* cubic AlB31N32 [P-43m], (110) surface: r2SCAN γ_surf 2.81 J m-2
* monoclinic Mg4W3TeO16 [C2], (22-1) surface: r2SCAN γ_surf 0.81 J m-2
* Bi12RhTa2ReO28 [P1], (011) surface: r2SCAN γ_surf 0.49 J m-2
* tetragonal Zn2AsCl [I-42d], (211) surface: r²SCAN+rVV10 γ_surf 0.52 J m-2